Calculations on CdCeCl6Na (P-31c, trigonal) with r2SCAN+U yield a Cl-site Vzz of -6.16 ×10²¹ V/m², a chlorine electric field gradient (EFG) asymmetry parameter of 0.88, a magnitude of e²qQ/h at the Cl site of 12.2 MHz and a Cl NQR frequency ν_NQR (highest line) of 6.83 MHz.
With r2SCAN+rVV10, we obtain for NaInCl3 (R3) an average Bader charge of Na of 0.89 e, an average Bader charge of In of 1.28 e and an average Bader charge of Cl of -0.72 e.
With r2SCAN+rVV10, we obtain for K3Se8U3V (R-3m, rhombohedral) a number of electrons in occupied 3p states per K atom of 6.0, a normalized first moment of the occupied K 3p projected density of states about EF of -14.66 eV, a number of electrons in occupied 6d states per U atom of 2.2, a number of electrons in occupied 5f states per U atom of 3.0, a normalized first moment of the occupied U 5f projected density of states about EF of -0.82 eV and a number of electrons in occupied 3d states per V atom of 3.7.
Calculations on AgCl6Sb (P42/m, tetragonal) with r2SCAN+rVV10 yield a dNN(Sb–Cl) of 2.38 angstrom and a dNN(Ag–Cl) of 2.65 angstrom.
Calculations on LaO12Tc3 (R3c, rhombohedral) with r2SCAN+SOC yield a valence-band spin splitting of 0.00 meV and a spin splitting of the conduction band of 0.00 meV.
Calculations on Ba2GdTaO6 (C2/m) with r2SCAN shifted to the HSE06 gap yield a zero-frequency electronic refractive index of 2.02, an electronic part of the relative permittivity (εel) of 4.06, a refractive index at 589 nm of 2.05, a Δn (long-wavelength limit) of 0.011, a birefringence at 589 nm of 0.012 and an Abbe number of 37.
Calculations on CoCu2S8Ti3 (R-3m, rhombohedral) with r2SCAN meta-GGA yield a maximum ρλ over the transport axes of 54.5 ×10⁻¹⁶ Ω m² and a spin polarization P of the electric current of 78 %.
With r2SCAN meta-GGA, we obtain for GdO8P2Rb3 (P-3m1, trigonal) an electron density-of-states effective mass of 25 m0, a NC (300 K) of 3.1e+21 per cm³, an energy distance to the next-lowest conduction band with the same spin orientation of 0.07 eV, an exchange splitting between the conduction band minima of the two spin channels of 0.80 eV, a hole mass of 5.8 m0 and a m*_DOS,h of 6.5 m0.
With r2SCAN+rVV10, we obtain for AgSe3Te (C2/m, monoclinic) a maximum ρλ over the transport axes of 648 ×10⁻¹⁶ Ω m².
With r2SCAN+U+rVV10, we obtain for Cl3TlV (P63/mmc, hexagonal) a ΔHf of -1.46 eV/atom.
Calculations on B2Cu2O6Sr (I4/mcm, tetragonal) with r2SCAN+U yield a mean Cu spin moment together with the spin it induces in its surroundings of 1 μB.
With r2SCAN shifted to the HSE06 gap, we obtain for Al3H12La (R-3m, rhombohedral) an ordinary-ray index of refraction at a wavelength of 589 nm of 1.86 and a real part of the refractive index for E ∥ c at 589 nm of 1.88.
With r2SCAN+SOC, we obtain for Al2As4Ca3 (C2/c, monoclinic) a valence-band spin splitting of 0.00 meV, a valence-band spin-splitting constant of 0.00 eV Å, a spin splitting of the conduction band of 0.00 meV and a conduction-band spin-splitting coefficient α of 0.00 eV Å.
Calculations on SrRhIr2Ga4 (R-3m) with r2SCAN meta-GGA yield a DOS(EF) of 0.42 per eV per atom.
With r2SCAN meta-GGA, we obtain for Ba2Mg6AgAl (R-3m) a Re εr at 633 nm wavelength of -9.7 and an absorptive part ε2 of the complex permittivity for 633 nm light of 23.
Calculations on B2NiRh2 (C2/c, monoclinic) with r2SCAN meta-GGA yield a CIELAB lightness L* of 78, a CIELAB a* of -2, a b* of 7 and a chroma C* of 7.
With r2SCAN meta-GGA, we obtain for the 155Gd Mössbauer spectrum of GdLaS2 (R-3m, rhombohedral) a δ(Gd) relative to the SmPd3 source of 0.69 mm/s, a Gd Mössbauer quadrupole coupling constant e²qQ of 0.53 mm/s, a Gd-site Vzz of 1.21 ×10²¹ V/m² and a gadolinium electric field gradient (EFG) asymmetry parameter of 0.23.
With r2SCAN meta-GGA, we obtain for Co2MnSn3 (Cmmm, orthorhombic) a mean Bader basin volume V_Bader of Mn of 12.2 Å³, a mean Bader basin volume V_Bader of Co of 13.7 Å³ and a mean Bader basin volume V_Bader of Sn of 22.6 Å³.
Calculations on C14H14Cl2N4Pb (P2/c, monoclinic) with r2SCAN+rVV10 yield an effective mass of holes in the b direction of 3.6 m0, a mh* (3° from c) of 4.3 m0 and a hole mass 3° off the bc-plane normal of 32 m0.
Calculations on CF5MnO3Sr2 (P21/c, monoclinic) with r2SCAN+U yield a manganese site moment of 3.34 μB.
With r2SCAN meta-GGA, we obtain for Y3Mg8 (R-3m) a DOS(EF) of 0.50 per eV per atom.
With r2SCAN meta-GGA, we obtain for AgBa3F7 (Cmcm, orthorhombic) an average Bader charge of Ag of 0.72 e, an average Bader charge of Ba of 1.71 e and an average Bader charge of F of -0.84 e.
With r2SCAN meta-GGA, we obtain for AlPd4ZnZr2 (P-3m1, trigonal) an absorptive part of the interband relative permittivity at 3 eV of 14 and an absorptive part of the interband relative permittivity at 5 eV of 8.5.
With r2SCAN+rVV10 shifted to the HSE06 gap, we obtain for SnS (Cmcm) a refractive index along the a axis at 589 nm of 2.85, an index of refraction for b-polarized light (589 nm) of 2.92 and a real part of the refractive index for E ∥ c at 589 nm of 3.68. In experiments on SnS (orthorhombic), the refractive index is 3.6 (single crystal, infrared, extrapolated to zero wavelength, excluding lattice and free-carrier parts, infrared reflection).